Computed values

With HSE, we obtain for cadmium substituting for tin ($\mathrm{Cd_{Sn}}$) in tetragonal rutile SnO$_2$ (-1 charge state, S = 1/2, approximate C2h symmetry) a total net spin on cadmium atoms of 0.14 electrons, a total net spin on oxygen atoms of 0.87 electrons and a total net spin on tin atoms of -0.01 electrons.

Calculations on Rh on In's site in zinc-blende InP (F-43m) (in its lowest form at each charge) with HSE yield an E$_f$(strained) − E$_f$(unstrained) for q = -1 at E$_F$ = E$_{VBM}$, hydrostatic ΔV/V$_0$ = -1.5% of -93 meV, an E$_f$(strained) − E$_f$(unstrained) for q = -1 at E$_F$ = E$_{VBM}$, hydrostatic ΔV/V$_0$ = +1.5% of 88 meV, an E$_f$(ε) − E$_f$(0) for charge state q = -1 with E$_F$ at the VBM, biaxial strain ε = -2% in the (001) plane, most favorable orientation of -192 meV, an E$_f$(ε) − E$_f$(0) for charge state q = -1 with E$_F$ at the VBM, biaxial strain ε = +2% in the (001) plane, most favorable orientation of -19 meV, a formation energy at -1% strain under [110] uniaxial stress relative to the unstrained crystal, charge state -1, energetically most favourable orientation, Fermi level at the valence band maximum of -80 meV and a formation energy at +1% strain under [110] uniaxial stress relative to the unstrained crystal, charge state -1, energetically most favourable orientation, Fermi level at the valence band maximum of -5 meV.

With RPBE on rescaled r2SCAN geometries, we obtain for argon trapped by the ruthenium vacancy in Ru$_2$Al$_3$ (I4/mmm, No. 139) (Ar coordination: 9 Al + 5 Ru) (remark: not checked against measurements; the small cell strains the interstitial, raising its energy) a binding energy of interstitial argon to the vacancy excluding ZPE (positive for attraction) of 4.92 eV and an E$_b$(Ar–vacancy) for interstitial Ar (positive = bound, incl. r²SCAN ZPE) of 4.94 eV.

Calculations on carbon substituting for oxygen ($\mathrm{C_{O}}$) in hexagonal La$_2$O$_3$ (P$\bar{3}$m1, No. 164) (M$_{tot}$ = 1 μ_B at q = +5, M$_{tot}$ = 0 μ_B at q = +4, metastable state at q = +4) with HSE (remark: one charge is never the lowest (negative U); an unsure charge correction) yield a mass-weighted structural difference ΔQ = (Σ m$_i$ ΔR_i²)^½ between charge states +5 and +4 of 2.78 amu^½ Å and a maximum atomic displacement between charge states +5 and +4 of 0.24 Å.

With r²SCAN, we obtain for hydrogen interstitial (H_i) in a-In-Ga-Zn-O with In:Ga:Zn = 3:2:1 (simulation cell of 174 atoms, sample ID 1, Fermi level at the conduction band bottom, energies vs. ½H$_2$) (remark: a learned potential made the glass; the activation energy is too high, to judge by measurements) a formation plus migration energy for long-range diffusion, from the lowest-energy site, charge state +1 of -0.07 eV.

Calculations on a pair made of oxygen substituting for arsenic and a hydrogen interstitial ($\mathrm{O_{As}}$–$\mathrm{H_{i}}$) in zincblende GaAs (F$\bar{4}$3m, No. 216) (overall spin moment 0 μB when the defect charge is +2, 1 μB when it is +1) with HSE (remark: one charge is never the lowest (negative U)) yield a mass-weighted structural difference ΔQ = (Σ m$_i$ ΔR_i²)^½ between charge states +2 and +1 of 4.53 amu^½ Å and a maximum atomic displacement between charge states +2 and +1 of 0.89 Å.

With HSE06 on r2SCAN+rVV10 geometries, we obtain for Pbcn-phase Hf$_{0.5}$Zr$_{0.5}$O$_2$ with Sc and Mo substituting 12.5% and 6.25% of the cations, respectively (cell and ions relaxed to zero stress, single Hf$_{13}$Zr$_{13}$Sc$_4$Mo$_2$O$_{64}$ SQS cell) (remark: not checked against measurements) a calculated energy band gap (counting any defect levels) of 3.5 eV.

With DD-PBE0, we obtain for missing oxygen atom in amorphous Al-Sn-Zn oxide with Al, Sn and Zn in the atomic ratio 1:2:4 (remark: a learned potential made the glass; not checked against measurements; in r2SCAN it would probably ionise first at most sites; a larger cell would probably lower r2SCAN's barrier at some sites) a standard deviation over sites of the lowest single-hop vacancy migration barrier, charge 0 of 0.52 eV.

Calculations on bismuth substituting for yttrium ($\mathrm{Bi_{Y}}$) in cubic Y$_2$O$_3$ (Ia$\bar{3}$, No. 206) (Y site with O coordination number 6 and average bond distance 2.28 Å, supercell moment 0 μB for charge 0, 1 μB for charge -1) with r²SCAN (remark: one charge is never the lowest (negative U); the host also self-traps holes; such energies were too low in their lab check) yield an E$_{em}$ for hole capture at q = -1 (vertical, if radiative) of 2.75 eV.

With BEEF-vdW on rev-vdW-DF2 geometries, we obtain for an ordered monolayer of the thiol C10H5F17S (R-SH → RS* + ½ H2, R = 1H,1H,2H,2H-perfluorodecyl) on bare Ti(0001) (2.25 molecules per nm², 1 per cell) (remark: not checked against measurements; r2SCAN+rVV10's magnetism here may be an artefact; without spin, though the layer may be magnetic) an energy change per molecule on reaction of the gas with the uncoated surface (negative if energy is released) of -3.48 eV.

Calculations on a substitutional silicon defect (Si_C) near the SiO$_2$-on-SiC interface (4H polytype, (1$\bar{1}$00) plane) (on the 4H-SiC side, 5.6 Å from interface 1, site with 4 Si nearest neighbors) with HSE (remark: one site in one model) yield a net spin polarization N↑ − N↓ in charge state 0 of 0.00 Bohr magnetons, a nearest-neighbour distance of the Si atom (Si–Si), q = 0 of 2.135 Å and an IAO charge of the Si atom, charge state 0 of -0.25 e.

With transition-state theory with Eckart tunneling on ωB97M-V//ωB97X-D3(BJ), we obtain for gas-phase ligand exchange between GaF$_3$ and GeH$_4$ to form GaHF$_2$ and GeH$_3$F (remark: not checked against measurements) a common logarithm of the high-pressure limiting rate coefficient in cm³ molecule⁻¹ s⁻¹ at 100 °C of -16.4, a common logarithm of the high-pressure limiting rate coefficient in cm³ molecule⁻¹ s⁻¹ at 200 °C of -15.6, a common logarithm of the high-pressure limiting rate coefficient in cm³ molecule⁻¹ s⁻¹ at 300 °C of -15.0 and a common logarithm of the high-pressure limiting rate coefficient in cm³ molecule⁻¹ s⁻¹ at 400 °C of -14.6.

With r²SCAN, we obtain for interstitial Cu at the perfect screw dislocation in CdTe (F-43m) (Burgers vector 1/2⟨110⟩, line along ⟨110⟩, core structure: shuffle set, in the middle of a six-membered ring, one defect per 18.5 Å of line) (remark: this method missed its lab check in Si; the core shifts or is rebuilt, so it depends on the defects' spacing) a binding energy to the dislocation (positive = attractive) at a Fermi level 0.12 eV above the VBM of 0.53 eV and a binding energy to the dislocation (positive = attractive) at a Fermi level 1.07 eV above the VBM of 0.53 eV.

With r2SCAN+rVV10, we obtain for the reaction N-TiCl3* + NH2 → N-TiCl2(NH2)* + Cl (ligand's substitution by a radical; following N-H* + TiCl4 → N-TiCl3* + HCl; the grafted Ti is bonded to one N and two NH of the surface) on NH-terminated TiN(111) with NH at every N site of the next layer (slab model with a 0.93 nm² lateral cell) (remark: not checked against measurements) an energy of reaction between isolated reactants and isolated products of 0.76 eV.

With RPBE//rev-vdW-DF2, we obtain for an Al/Cu-terminated η2-CuAl(001) slab (axes b < c < a) with adsorbed CH (slab area 1.23 × 10⁻¹⁴ cm² per cell) (remark: not checked against measurements; the surface itself rearranges) an average formation energy per adsorbate with respect to CH$_4$ and H$_2$ gases, 5.7 adsorbates/nm² of 1.85 eV, an average formation energy per adsorbate with respect to CH$_4$ and H$_2$ gases, 8.1 adsorbates/nm² of 1.99 eV, an average formation energy per adsorbate with respect to CH$_4$ and H$_2$ gases, 9.7 adsorbates/nm² of 2.13 eV and an average formation energy per adsorbate with respect to CH$_4$ and H$_2$ gases, 11.4 adsorbates/nm² of 2.46 eV.

With HSE, we obtain for calcium substituting for zirconium ($\mathrm{Ca_{Zr}}$) in monoclinic ZrO$_2$ (P2$_1$/c, No. 14) (charge -1, spin 1/2, about C1 symmetry, nucleus: Zr with 7 O at 2.05 to 2.24 Å, 2.22 Å from the atom with the most spin) (remark: this charge is never the stable one; the isotropic part lacks core polarization) a b(⁹¹Zr) (axial hf coupling, A∥ = a + 2b) of 0.54 MHz.

With harmonic transition-state theory on optB88-vdW//rev-vdW-DF2, we obtain for the reaction Sc(MeCp)3* → Sc(cyclo[C(CH2)CHCHCHCH])(MeCp)2* + H* on Al/Sc-terminated Al3Sc(111) precovered with 15.3 Al per nm² (slab area 2.03 × 10⁻¹⁴ cm² per cell) (remark: the same calculation in rev-vdW-DF2 missed its lab check on clean surfaces' barriers; the surface itself rearranges; may be too fast, as any rise to the separated fragments isn't counted) a log10 k$_{fwd}$ (s⁻¹) at 200 °C of 2.8, a log10 k$_{fwd}$ (s⁻¹) at 300 °C of 4.5, a log10 k$_{fwd}$ (s⁻¹) at 400 °C of 5.7 and a log₁₀ of the surface reaction probability per collision from the gas phase at 300 °C of -0.3.

With HSE, we obtain for a pair made of calcium substituting for aluminum and germanium substituting for aluminum ($\mathrm{Ca_{Al}}$–$\mathrm{Ge_{Al}}$) in corundum (Al$_2$O$_3$) (charge -1, spin 1/2, about C3 symmetry, nucleus: Ge with 6 O at 2.02 to 2.05 Å, part of the defect and with the most spin) (remark: this charge is never the stable one) an e²qQ/h of ⁷³Ge of 5.16 MHz, an EFG asymmetry parameter η of 0.00, a site spin magnetisation (Voronoi-cell integration) of 0.404 electrons, a s-orbital spin population in the atom's PAW sphere of 0.423 electrons, a p-orbital spin population in the atom's PAW sphere of 0.014 electrons and an integrated d spin density inside the atomic PAW sphere of -0.002 electrons.

Calculations on a Ga atom (bonded to 5 O; 3.32 Å from the defect) at an O vacancy holding one H (charge -1; as H on metal; the missing O was bonded to 3 Ga; nearest metals Ga at 1.5 Å, Ga at 1.7 Å, Ga at 2.0 Å, Ga at 3.1 Å and Ga at 3.3 Å) in a-Ga$_2$O$_3$ with LAK on r2SCAN geometries (remark: such values missed their lab check; a learned potential made the glass; metals trap two of the electrons) yield a nuclear quadrupole coupling constant C_Q of ⁷¹Ga of -11.2 MHz.

Calculations on hexagonal 2H-MoS$_2$ (P63/mmc) with S sites 1% occupied by Br (3.7×10²⁰ dopants/cm³) (bulk vdW solid, neutral dopant array, undoped-host lattice parameters from r2SCAN+rVV10, site point group m, SOC off) with r2SCAN on r2SCAN+rVV10 geometries (remark: not checked against measurements; another form is close in energy, and other methods may prefer it; one dopant per cell can't show mixed charge states) yield a host-band free-carrier density normalised to the dopant density of 0.00.

With HSE, we obtain for manganese substituting for zirconium ($\mathrm{Mn_{Zr}}$) in ordered Hf$_{0.5}$Zr$_{0.5}$O$_2$ (P2$_1$, No. 4) (ordered alloy) (remark: this method missed its lab check) a lowest charge state that is stable of -2 e.

With rev-vdW-DF2, we obtain for SiH2CH3 adsorbed on Si-terminated C54-TiSi2(111) precovered with 3.9 (Cp) per nm² (slab area 1.82 × 10⁻¹⁴ cm² per cell) (remark: the layer has a lower arrangement that the search missed) a net atoms-in-molecules (AIM) charge of the adsorbate of -0.07 e, an adsorption-induced work function shift Δφ of -0.13 eV and a harmonic ν$_{max}$ of the adsorbate of 3057 cm⁻¹.

With GGA-PBEsol, we obtain for a single Ir adatom on monolayer MoS$_2$ under 3% of biaxial tension (remark: the same calculation in r2SCAN+rVV10 missed its lab check on metal adatoms) an E$_{ads}$ (vs. isolated atom, negative = bound) of -4.278 eV.

With LC-ωPBE-D3(BJ)/SMD//B3LYP-D4, we obtain for the aqueous oxidation of the Si-H bond of Si-H on the dimer of a nine-atom cage cut from Si(100) and capped with H (a cluster model of silicon) by H2SO5 (3 extra explicit H2O, preassociated etchant at 1 mol/L, concerted oxidation) (remark: this method missed its lab check) a ΔG(separated reactants → reactant complex) at 25 °C of 21.6 kJ/mol, a relative Gibbs energy of the TS referenced to separated reactants (Si-O forms, H-O forms, Si-H breaks, O-O breaks, H transfers, 25 °C) of 151.8 kJ/mol and a Gibbs free energy of the product complex relative to the separated reactants at 25 °C of -402.4 kJ/mol.